Calculated properties

Compound  Symmetry  Functional  Volume [Å³ per atom]
tetragonal Au2GeLaZn  I-4m2  r²SCAN+SOC  20.8